{"compound": "Mg₂Pt", "space_group": "I4/mcm", "system": "(101) surface plane, thickness t = 10.5 Å", "method": "HSE06", "calculated band gap [eV]": 0.00}